First-principles data

[DFT-PBEsol] monoclinic HfGeTi2O8 (P2, No. 3): calculated band-gap energy = 2.81 eV
[DFT-PBE] B1 lead selenide: calculated direct gap Eg,dir = 0.439 eV [experimental value: smallest direct gap 0.29 eV (rocksalt, 300 K, direct)]